First-principles data

InGaZnO<sub>4</sub> (amorphous, quench rate = 3 K/ps), O atom (bonded to 2 Ga and 1 Zn; to 2 Ga and 2 Zn without the defect; 2.79 Å from the defect) at an O vacancy (charge +2; the missing O was bonded to 2 In, 1 Ga and 1 Zn; nearest metals In at 2.4 Å, In at 2.5 Å, Zn at 2.5 Å, Ga at 2.9 Å and Ga at 3.4 Å) by HSE06 on r2SCAN geometries (remark: such values missed their lab check; a learned potential made the glass) -> ¹⁷O QCC (C_Q) 6.16 MHz